- Y2O3 in Ia-3, bixbyite-type structure, in tension along [100], other stresses relaxed: r2SCAN meta-GGA energy relative to the unstrained structure at 1% tensile strain 0.7 meV atom⁻¹, energy relative to the unstrained structure at 2.5% tensile strain 4.4 meV atom⁻¹, energy relative to the unstrained structure at 5% tensile strain 18.1 meV atom⁻¹, energy relative to the unstrained structure at 7.5% tensile strain 41.6 meV atom⁻¹, energy relative to the unstrained structure at 10% tensile strain 75.3 meV atom⁻¹, energy relative to the unstrained structure at 12.5% tensile strain 119.4 meV atom⁻¹
- Ta in Im-3m, in tension along [111], other stresses relaxed: r2SCAN meta-GGA (remark: the structure may change to another form before the highest stress; past the first instability in r2SCAN) energy relative to the unstrained structure at 20% tensile strain 258.6 meV atom⁻¹
- cubic barium difluoride (BaF$_{2}$) in Fm$\bar{3}$m, #225, fluorite-type structure, in shear on (001) along [100], other stresses relaxed: r2SCAN meta-GGA (remark: past the first instability in r2SCAN) energy increase ΔE relative to the unsheared crystal at 31.5% shear strain 163.1 meV atom⁻¹, energy increase ΔE relative to the unsheared crystal at 35% shear strain 199.8 meV atom⁻¹, energy increase ΔE relative to the unsheared crystal at 38.5% shear strain 238.2 meV atom⁻¹, energy increase ΔE relative to the unsheared crystal at 42% shear strain 277.3 meV atom⁻¹, energy increase ΔE relative to the unsheared crystal at 45.5% shear strain 315.9 meV atom⁻¹
- ruthenium metal (Ru) in P6$_{3}$/mmc, #194, ordered alloy with Ti on 1 of 16 Ru sites, neutral Ru15Ti cell of symmetry P-6m2, in tension along [0001], other stresses relaxed: r2SCAN meta-GGA (remark: run without spin, though a magnetic state lies lower at the highest stress) energy relative to the unstrained structure at 1% tensile strain 2.2 meV atom⁻¹, energy relative to the unstrained structure at 2.5% tensile strain 13.3 meV atom⁻¹, energy relative to the unstrained structure at 5% tensile strain 50.3 meV atom⁻¹, energy relative to the unstrained structure at 7.5% tensile strain 106.5 meV atom⁻¹, energy relative to the unstrained structure at 10% tensile strain 176.6 meV atom⁻¹, energy relative to the unstrained structure at 12.5% tensile strain 251.6 meV atom⁻¹
- molybdenum (Mo) in Im$\bar{3}$m, #229, ordered alloy with Ga on 1 of 16 Mo sites, neutral Mo15Ga cell of symmetry Pm-3m, in tension along [100], other stresses relaxed: r2SCAN meta-GGA energy relative to the unstrained structure at 1% tensile strain 1.7 meV atom⁻¹, energy relative to the unstrained structure at 2.5% tensile strain 10.0 meV atom⁻¹, energy relative to the unstrained structure at 5% tensile strain 37.7 meV atom⁻¹, energy relative to the unstrained structure at 7.5% tensile strain 79.3 meV atom⁻¹, energy relative to the unstrained structure at 10% tensile strain 131.1 meV atom⁻¹, energy relative to the unstrained structure at 12.5% tensile strain 188.5 meV atom⁻¹
- tetragonal silicon dioxide (SiO$_{2}$) in P4$_{1}$2$_{1}$2, #92, α-cristobalite structure, in tension along [110], other stresses relaxed: r2SCAN meta-GGA (remark: the structure may change to another form before the highest stress; past the first instability in r2SCAN) energy relative to the unstrained structure at 15% tensile strain 63.5 meV atom⁻¹, energy relative to the unstrained structure at 15.3% tensile strain 66.4 meV atom⁻¹, energy relative to the unstrained structure at 15.6% tensile strain 69.5 meV atom⁻¹, energy relative to the unstrained structure at 16.2% tensile strain 75.9 meV atom⁻¹, energy relative to the unstrained structure at 17.5% tensile strain 90.1 meV atom⁻¹, energy relative to the unstrained structure at 20% tensile strain 123.6 meV atom⁻¹
- cubic zinc telluride (ZnTe) in F$\bar{4}$3m, #216, in shear on (111) along [1-10], other stresses relaxed: r2SCAN meta-GGA energy increase ΔE relative to the unsheared crystal at 21% shear strain 71.2 meV atom⁻¹, energy increase ΔE relative to the unsheared crystal at 24.5% shear strain 93.9 meV atom⁻¹, energy increase ΔE relative to the unsheared crystal at 28% shear strain 118.4 meV atom⁻¹, energy increase ΔE relative to the unsheared crystal at 31.5% shear strain 144.3 meV atom⁻¹, energy increase ΔE relative to the unsheared crystal at 35% shear strain 171.2 meV atom⁻¹, energy increase ΔE relative to the unsheared crystal at 38.5% shear strain 198.6 meV atom⁻¹
- tetragonal tantalum trialuminide (TaAl$_{3}$) in I4/mmm, #139, D022 structure, in biaxial tension in (110), equal strains in the plane, free along its normal: r2SCAN meta-GGA strain energy E$_{s}$ at biaxial strain ε = 0.8% 2.2 meV atom⁻¹, strain energy E$_{s}$ at biaxial strain ε = 2% 13.5 meV atom⁻¹, strain energy E$_{s}$ at biaxial strain ε = 4% 51.1 meV atom⁻¹, strain energy E$_{s}$ at biaxial strain ε = 6% 108.6 meV atom⁻¹, strain energy E$_{s}$ at biaxial strain ε = 8% 182.5 meV atom⁻¹, strain energy E$_{s}$ at biaxial strain ε = 10% 269.3 meV atom⁻¹
- GaAs in F-43m, ordered alloy with Bi on 1 of 8 As sites, neutral Ga8As7Bi cell of symmetry F-43m, in tension along [111], other stresses relaxed: r2SCAN meta-GGA energy relative to the unstrained structure at 1% tensile strain 0.9 meV atom⁻¹, energy relative to the unstrained structure at 2.5% tensile strain 5.7 meV atom⁻¹, energy relative to the unstrained structure at 5% tensile strain 22.2 meV atom⁻¹, energy relative to the unstrained structure at 7.5% tensile strain 48.0 meV atom⁻¹, energy relative to the unstrained structure at 10% tensile strain 81.3 meV atom⁻¹, energy relative to the unstrained structure at 12.5% tensile strain 119.9 meV atom⁻¹
- TiN in Fm-3m, ordered alloy with Ta on 1 of 8 Ti sites, neutral Ti7TaN8 cell of symmetry Fm-3m, in tension along [100], other stresses relaxed: r2SCAN meta-GGA energy relative to the unstrained structure at 1% tensile strain 1.6 meV atom⁻¹, energy relative to the unstrained structure at 2.5% tensile strain 9.8 meV atom⁻¹, energy relative to the unstrained structure at 5% tensile strain 35.9 meV atom⁻¹, energy relative to the unstrained structure at 7.5% tensile strain 73.6 meV atom⁻¹, energy relative to the unstrained structure at 10% tensile strain 118.8 meV atom⁻¹, energy relative to the unstrained structure at 12.5% tensile strain 167.5 meV atom⁻¹
- cubic indium(III) arsenide (InAs) in F$\bar{4}$3m, #216, in shear on (110) along [1-10], other stresses relaxed: r2SCAN meta-GGA energy increase ΔE relative to the unsheared crystal at 21% shear strain 68.9 meV atom⁻¹, energy increase ΔE relative to the unsheared crystal at 24.5% shear strain 91.8 meV atom⁻¹, energy increase ΔE relative to the unsheared crystal at 28% shear strain 117.3 meV atom⁻¹, energy increase ΔE relative to the unsheared crystal at 31.5% shear strain 145.1 meV atom⁻¹, energy increase ΔE relative to the unsheared crystal at 35% shear strain 175.1 meV atom⁻¹, energy increase ΔE relative to the unsheared crystal at 38.5% shear strain 206.5 meV atom⁻¹